Calculated properties

RhRb₂F₆ in P3̄m1, trigonal, (112̄0)-oriented surface, 5.9 Å thick layer
functional: WC
electron affinity: 5.37 eV

AsSe2, sheet
functional: DFT (r2SCAN)
electron affinity: 4.09 eV

FeGeO₃ clinopyroxene, (110)-oriented surface, 13.0 Å thick layer
functional: vdW-DF
electron affinity: 4.66 eV

AlBiO₃ in Pcca, orthorhombic, (001)-oriented surface, 14.7 Å thick layer
functional: r2SCAN+D4
electron affinity: 3.65 eV

HfSc₂Ca₃As₆ in C2/m, monoclinic, (010)-oriented surface, 11.8 Å thick layer
functional: hybrid DFT (HSE06)
remark: doubtful: this k-mesh is coarse for a metal
electron affinity: 3.38 eV

Sc₂Se₃ in P3̄m1, trigonal, two-dimensional crystal, 1 layer thick
functional: DFT (LDA)
electron affinity: 5.04 eV

Zn₃S₂Te in P6₃mc, hexagonal, (101̄0)-oriented surface, 6.8 Å thick layer
functional: HSE03+SOC
electron affinity: 3.77 eV

Al₂BaTe₄ in P4/nbm, tetragonal, (100)-oriented surface, 8.4 Å thick layer
functional: HISS
electron affinity: 3.17 eV

BiCdKCl₆ in P312, trigonal, (112̄0)-oriented surface, 13.8 Å thick layer
functional: DFT (PBEsol)
electron affinity: 3.62 eV

AuCsC₂ in P4/mmm, tetragonal, (110)-oriented surface, 10.0 Å thick layer
functional: optB88-vdW
electron affinity: 2.87 eV

CrTiCl₆, two-dimensional crystal
functional: PBEsol+SOC
electron affinity: 5.08 eV

Pb3SnSe4 in I4/mmm, (100) surface, 12.1 Å film
functional: HISS
electron affinity: 3.23 eV

In₂Sb₄Se₄Te₅, two-dimensional crystal
functional: DFT (r2SCAN)
remark: doubtful
electron affinity: 4.75 eV

scheelite-type TcCsO₄ in I4₁/a, tetragonal, (001)-oriented surface, 13.9 Å thick layer
functional: HLE16
electron affinity: 5.61 eV

LaNa₃Cl₆ in R3̄, rhombohedral, (112̄0)-oriented surface, 10.5 Å thick layer
functional: HISS
electron affinity: 2.07 eV

ScRbGeBr₆ in P312, trigonal, (112̄0)-oriented surface, 14.0 Å thick layer
functional: DFT (LDA)
electron affinity: 4.03 eV

InZnCsP₂ in C2/m, monoclinic, (110)-oriented surface, 11.9 Å thick layer
functional: MS-PBEl
electron affinity: 2.04 eV

ordered AgBS₀.₅Se₁.₅ in C2, monoclinic, (100)-oriented surface, 4.5 Å thick layer
functional: hybrid DFT (HSE06)
electron affinity: 4.06 eV

hexagonal LaH₃O₃ in P6₃/m, hexagonal, (0001)-oriented surface, 7.6 Å thick layer
functional: HISS
electron affinity: 0.88 eV

RhPCl₂, point defect Si(P) in a sheet, 1-in-9 replacement
functional: HSE03
remark: doubtful: the cell's symmetry or starting geometry may have kept it from a lower structure
electron affinity: 6.67 eV

ordered In₀.₅Al₀.₅Cl₃ in C2, monoclinic, two-dimensional crystal, 3L
functional: r2SCAN+D3(BJ)
electron affinity: 3.79 eV

TlAuS₂ in P4/mbm, tetragonal, (100)-oriented surface, 14.8 Å thick layer
functional: r2SCAN+SOC
electron affinity: 5.02 eV

LuTeH in P6̄m2, hexagonal, (112̄0)-oriented surface, 5.8 Å thick layer
functional: DFT (PBEsol)
electron affinity: 3.48 eV

HgC4N2H4Br2 in C2/m, (100) surface, 11.9 Å film
functional: DFT (r2SCAN)
electron affinity: 3.84 eV

Ba2SrAl2As4 in C2/m, (010) surface, 4.2 Å film
functional: DFT (r2SCAN)
electron affinity: 1.83 eV

Pb₃S₂Se in P2₁/m, monoclinic, (010)-oriented surface, 8.4 Å thick layer
functional: DFT (PBEsol)
electron affinity: 3.47 eV

Sr₂SiO₄ in P2₁/m, monoclinic, (010)-oriented surface, 14.2 Å thick layer
functional: DFT (PBEsol)
electron affinity: 1.88 eV

HgAg₂GeS₂Se₂ in Fmm2, orthorhombic, (110)-oriented surface, 5.8 Å thick layer
functional: hybrid DFT (HSE06)
electron affinity: 4.32 eV

VInMgCl₆ in P312, trigonal, (112̄0)-oriented surface, 12.6 Å thick layer
functional: N12-SX
remark: doubtful: this k-mesh is coarse for a metal
electron affinity: 4.71 eV

AlIn₂NAs₂ in I4̄m2, tetragonal, (100)-oriented surface, 4.0 Å thick layer
functional: DFT (PBEsol)
electron affinity: 4.33 eV

HfRb₂F₆ in P3̄m1, trigonal, (112̄0)-oriented surface, 12.2 Å thick layer
functional: OFR2
electron affinity: 1.46 eV

BiAs₃ in R3̄m, rhombohedral, (0001)-oriented surface, 3.7 Å thick layer
functional: hybrid DFT (HSE06)
electron affinity: 4.18 eV